Simulation summary

crystal & space group & functional & elastic Debye temperature [K] \\
\hline
monoclinic NbW3CoNi3Ge4 & Pm & SevenNet-0 (machine-learned potential) & 249.3 \\